First-principles data

Task: estimate the DFT (PBEsol) result for ZrTaW2N4 in R-3m.
Answer: D(E) averaged from about 0.2 eV below to about 0.2 eV above EF 0.480 states/eV per atom

Task: estimate the LAK result for RbScCuN2 in P-4m2.
Answer: D(E) averaged from about 0.2 eV below to about 0.2 eV above EF 0.696 states/eV per atom

Task: estimate the revPBE result for CaSi2 in P6/mmm (on the lattice of BaSi2).
Answer: D(E) averaged from about 0.2 eV below to about 0.2 eV above EF 0.536 states/eV per atom

Task: estimate the r2SCAN meta-GGA result for Hf5AlSiC3 in R3m.
Answer: D(E) averaged from about 0.2 eV below to about 0.2 eV above EF 0.304 states/eV per atom